{"formula": "NiAg7", "sg": "Cmmm", "xc": "DFT-LDA", "computed electronic band gap [eV]": 0.00}
{"formula": "stannite Cu2HgSiTe4", "sg": "I-42m", "case": "-3.6% biaxial strain in the (001) plane", "xc": "PBEsol+D3", "remark": "doubtful: the gap is so narrow that the bands may be crossed or inverted", "computed electronic band gap [eV]": 0.09}
{"formula": "Co2 Hf1", "sg": "Fd-3m", "xc": "DFT (PBEsol)", "remark": "doubtful", "K_0 [GPa]": 192, "measured": "bulk modulus 167 GPa"}
{"formula": "LuInN2", "sg": "P4/mmm", "xc": "DFT (PBEsol)", "average volume per atom [A^3/atom]": 12.9}
{"formula": "Pt2 S6 V1", "sg": "C2/m", "xc": "PBE+D3(BJ)", "DOS near E_F (about ±0.2 eV) [states/eV per atom]": 0.436, "spin polarisation of the electronic states near the Fermi level [%]": 74.93, "highest spin magnetic moment among all atomic sites [Bohr magnetons]": 1.213}
{"formula": "Ge4 Mn3 Mo1", "sg": "R3", "xc": "WC", "net magnetization [μ_B/atom]": 0.74}
{"formula": "Hf2TaS3Se3", "sg": "P3m1", "case": "-3.6% biaxial strain in the (0001) plane, other dimensions held", "xc": "r2SCAN+rVV10", "DOS near E_F (about ±0.2 eV) [states/eV per atom]": 0.261}
{"formula": "Ni1 Si1", "sg": "Pnma", "case": "in the TiSi lattice", "xc": "vdW-DF-cx", "DOS near E_F (about ±0.4 eV) [states/eV per atom]": 0.596}
{"formula": "Al4 As3 P1", "sg": "P-43m", "xc": "optB88-vdW", "K_0 [GPa]": 71}
{"formula": "Al1 As1 Cu1 I1", "case": "2D form, +1.2% in-plane biaxial strain", "xc": "DFT (PBE)", "remark": "doubtful", "vacuum work function [eV]": 4.23}
{"formula": "C2 Ge1 O6", "sg": "C2", "xc": "DFT (PBEsol)", "harmonic mean of the directional hole effective masses [mₑ]": 2.012}
{"formula": "Ni1 Ru1", "sg": "P4/mmm", "xc": "PET-OMAD-S (machine-learned potential)", "average volume per atom [A^3/atom]": 11.9}
{"formula": "wurtzite CdS", "sg": "P63mc", "xc": "DFT-LDA", "harmonic mean of the directional hole effective masses [mₑ]": 0.287, "measured": "hole mass 0.8 m_e (300 K)"}
{"formula": "rutile MoO2", "sg": "P42/mnm", "case": "in the PtO2 lattice", "xc": "r2SCAN meta-GGA", "net magnetization [μ_B/atom]": 0.67}
{"formula": "Li1 Rh1", "sg": "P-6m2", "case": "-3% biaxial strain in (0001), no Poisson relaxation", "xc": "PBEsol+SOC", "DOS near E_F (about ±0.2 eV) [states/eV per atom]": 0.676, "average Fermi velocity [10⁵ m/s]": 4.622}
{"formula": "Al3 As2 Sb1", "sg": "P3m1", "xc": "PET-OMat-S (machine-learned potential)", "remark": "without LO-TO splitting", "highest-frequency Γ mode without LO–TO splitting [1/cm]": 356}